Computed values

Formula; Symmetry; System; Functional; Remark; Result; measured
monoclinic RaS2; C2/c; ε_biax = -1.6% in the (001) plane; HISS; -; "computed lowest direct band-gap energy E_dir 3.353 eV; E_strain 2.762 meV/atom; average in-plane stress (tensile positive) -0.875 GPa"; -
trigonal ordered Sr0.5Ca0.5AuSn; P-3m1; -; PBEsol; -; "basal-plane resistivity scaling figure of merit (ρ0λ) 23.98 10⁻¹⁶ Ω m²; bulk resistivity × MFP, c direction 26.18 10⁻¹⁶ Ω m²; Poisson's ratio νH in the Hill approximation 0.246; longitudinal sound velocity vl (polycrystalline) 3.513 km/s; shear sound speed (polycrystalline) 2.040 km/s; θD^el 231.4 K"; -
ZnAlAsO; Pca21; -; r2SCAN; -; heat of formation -1.14 eV atom⁻¹; -
cubic Cu2As; Fm-3m; lattice parameters set to Rh2As values; HSE12; without LO-TO splitting; highest optical phonon frequency at Γ 212 cm^-1; -
V; Im-3m; +1.5% uniaxial strain along [111]; LDA; -; bulk resistivity × MFP, c direction 3.311 10⁻¹⁶ Ω m²; -
monoclinic AgGa2S3I; Cm; -; MACE-MPA-0+D3(BJ) (machine-learned potential); without LO-TO splitting; highest optical phonon frequency at Γ 350 cm^-1; -
orthorhombic Hf2GaP; Cmcm; -; rev-vdW-DF2; doubtful: it includes the strain energy of another functional's geometry; heat of formation -0.91 eV atom⁻¹; -
trigonal KLuSe2; P-3m1; ε_biax = -1% in the (10-10) plane; HSE06; -; computed electronic band gap 2.86 eV; -
rhombohedral MgCrF6; R-3; -; r2SCAN; -; "mass per unit volume 3.286 g/cm^3; average nearest-neighbour interatomic distance 1.843 Å; lattice constant a 5.023 Å; unit cell dimension c 13.20 Å; average distance from the Mg site to its 6 nearest neighbors 1.982 Å"; a = 5.091 Å (LiSbF6 type)
rhombohedral VSiC2; R3m; -; r2SCAN-L; -; "density of states within about 0.2 eV of the Fermi energy 0.529 states/eV per atom; mean Fermi speed 2.465 10⁵ m/s"; -
tetragonal SrCaTiPtO6; I-4; -; r2SCAN; doubtful; average electron effective mass 0.42 mₑ; -
monoclinic ordered Sb2S0.5Se0.5Te2; Pm; -; r2SCAN+D3(BJ); without LO-TO splitting; highest optical phonon frequency at Γ 227 cm^-1; -